DFT results

rhombohedral yttrium oxyfluoride (#166), Si_O
functional: r2SCAN with HSE06 band edges
remark: a charge may not be stable; an unsure finite-size correction; the carriers may be the host's own; the host's gap may be too narrow; the carriers probably lie mostly on the host's atoms
(3-/4-) level relative to the valence band maximum: 6.60 eV
(3-/4-) level's depth below the conduction band minimum: 0.04 eV

O interstitial in amorphous In-Ga-Zn-O (In:Ga:Zn = 3:1:1), site-averaged
functional: r2SCAN meta-GGA
remark: a learned potential made the glass; not checked against measurements, and a related check on crystals missed
(0/2-) level relative to the valence band maximum: 0.67 eV

hafnia (HfO2) (#29), C_Hf
functional: HSE06 hybrid DFT
remark: the host's gap may be too narrow
(0/2-) level relative to the valence band maximum: 4.30 eV
(0/2-) level's depth below the conduction band minimum: 1.77 eV

α-quartz silicon dioxide (#154), Fe_i, spin-polarized, total moment 3 μB at charge state +1 and 4 μB at charge state 0, not the lowest-energy structure but a metastable one at charge state 0
functional: HSE06 hybrid DFT
(+/0) level relative to the valence band maximum: 6.68 eV
(+/0) level's depth below the conduction band minimum: 1.14 eV

zinc(II) oxide (ZnO), Vac_O–H_i complex, spin-polarized, total moment 0 μB at charge state +3 and 1 μB at charge state +2, not the lowest-energy structure but a metastable one at charge state +3
functional: DD-r2SCAN
remark: one charge is never the lowest (negative U); the pair isn't bound at some charges
(3+/2+) level relative to the valence band maximum: 1.74 eV
(3+/2+) level's depth below the conduction band minimum: 1.61 eV

HfZrO4 (P21), La on Zr's site, an ordered alloy
functional: HSE06 hybrid DFT
remark: less sure for a partly filled d or f shell; a charge may not be stable; the host's gap may be too narrow; not checked against measurements
(0/-) level relative to the valence band maximum: 0.74 eV
(0/-) level's depth below the conduction band minimum: 5.01 eV

cubic scandia, N_O, most favourable atomic arrangement for each defect charge
functional: r2SCAN meta-GGA
remark: not checked against measurements
(0/-) level relative to the valence band maximum: 1.46 eV
pressure coefficient of ε(0/-1) − E_V: 5 meV/GPa
pressure coefficient of the (0/-1) transition level relative to the conduction band, as depth below the CBM: 3 meV/GPa

h-BN (P63/mmc), Gd on B's site
functional: r2SCAN+rVV10 with HSE06 band edges + a polaron self-interaction correction
remark: may be too deep; the host's gap may be too narrow; 4f levels left out
(+/0) level relative to the valence band maximum: 1.18 eV
(+/0) level's depth below the conduction band minimum: 4.33 eV

cubic perovskite STO, Fe_Sr
functional: HSE06 hybrid DFT
remark: less sure for a partly filled d or f shell; the host's gap is unsure; this method missed its lab check
(2+/+) level relative to the valence band maximum: 0.76 eV
(2+/+) level's depth below the conduction band minimum: 2.57 eV
(+/0) level relative to the valence band maximum: 2.05 eV
(+/0) level's depth below the conduction band minimum: 1.28 eV

vacancy of Sb in free-standing monolayer antimonene (buckled honeycomb)
functional: dielectric-dependent range-separated hybrid r2SCAN
remark: such values missed their lab check
(0/-) level relative to the valence band maximum: 1.79 eV
(0/-) level's depth below the conduction band minimum: 0.74 eV
vacuum-aligned ε(0/-1): -3.84 eV

3C-silicon carbide (#216), Ti_i
functional: r2SCAN with HSE06 band edges
remark: a lower state may be missing; less sure for a partly filled d or f shell; an unsure finite-size correction
(4+/3+) level relative to the valence band maximum: 0.90 eV
(4+/3+) level's depth below the conduction band minimum: 1.33 eV
(3+/2+) level relative to the valence band maximum: 1.30 eV
(3+/2+) level's depth below the conduction band minimum: 0.92 eV

hafnon (hafnium orthosilicate), Vac_O, net magnetization 1 μB (q = -1), 0 μB (q = -2)
functional: DD-r2SCAN
remark: one charge is never the lowest (negative U); the spin is unsure; a lower electronic state was found
(-/2-) level relative to the valence band maximum: 7.16 eV
(-/2-) level's depth below the conduction band minimum: 1.42 eV

polar orthorhombic zirconium dioxide, Ru_Zr
functional: DD-RSH-CAM
remark: less sure for a partly filled d or f shell; a charge may not be stable
(2+/+) level relative to the valence band maximum: 1.04 eV
(2+/+) level's depth below the conduction band minimum: 5.43 eV

C (Fd-3m), interstitial Na
functional: G0W0 from r2SCAN + r2SCAN relaxation energies
remark: the carriers may be the host's own; a lower state may be missing; the host's gap may be too narrow; not converged with the cell's size; not checked against measurements
(+/0) level relative to the valence band maximum: 4.31 eV

rutile SnO2 (P42/mnm), K on Sn's site
functional: r2SCAN with HSE06 band edges + a polaron self-interaction correction
remark: an unsure finite-size correction; the host's gap may be too narrow
(2-/3-) level relative to the valence band maximum: 2.24 eV
(2-/3-) level's depth below the conduction band minimum: 0.61 eV

rhombohedral germanium monotelluride, Si_i
functional: DD-RSH-CAM
remark: a lower state may be missing; spin-orbit coupling matters here, and is left out; may be too deep; a charge may not be stable; the guest may have taken a host atom's site; this method missed its lab check
(2+/+) level relative to the valence band maximum: 0.15 eV
(2+/+) level's depth below the conduction band minimum: 0.40 eV